First-principles data

Calculations on Ca<sub>2</sub>CdP<sub>2</sub> (calcium cadmium phosphide) (space group P3m1) with PBEsol yield an electron effective mass of 0.11 electron masses. With PBEsol, we obtain for Mg3Zn3S5Se (space group P3m1) an electron effective mass of 0.18 electron masses.